According to r2SCAN+rVV10, (Sr, Mo):HfO<sub>2</sub>, antipolar orthorhombic Pbca, Sr/(all cations) = 6.25%, Mo/(all cations) = 6.25% (stress-free, one quasi-random Hf28Sr2Mo2O64 cell) has an effective coordination number around O of 3.3 and an average bond distance of O to its bonded neighbors of 2.118 Å.
At the DD-PBE0 on HSE06 geometries level, an O vacancy complexed with a substitutional Zr impurity at the Hf site (VO–ZrHf) in HfO<sub>2</sub> (hafnium oxide) in #29 (charge -1, spin 1/2, on the O site with 4 Hf at a mean 2.18 Å, about C1 symmetry, nucleus: Hf with 6 O at 2.08 to 2.20 Å, 3.33 Å from the atom with the most spin) (remark: the electron may be partly the host's own) shows a ∫(ρ↑ − ρ↓) dV over the atom's Voronoi cell of 0.099 electrons.